Computed values

V3BC (Cmcm) by r²SCAN => shear modulus 137 GPa, Young's modulus 347 GPa
D03 Mn3Si by GGA-PBE => shear modulus 101 GPa, Young's modulus 260 GPa
Rh2Sb (Pnma) by r²SCAN => shear modulus 54 GPa, Young's modulus 148 GPa
Sn2SiO6 (P4_2/mnm) by GGA-PBE => shear modulus 107.2 GPa, Young's modulus 273 GPa
Y3PS3 (Pm-3m) by r²SCAN => shear modulus 54 GPa, Young's modulus 133 GPa
NbCoGe (Pnma) by r²SCAN => shear modulus 111 GPa, Young's modulus 284 GPa
Mn2NiCuAs2 (P-4m2) by r²SCAN => shear modulus 42 GPa, Young's modulus 112 GPa
BaCd2Bi2 (I4/mmm) by r²SCAN => shear modulus 10 GPa, Young's modulus 27 GPa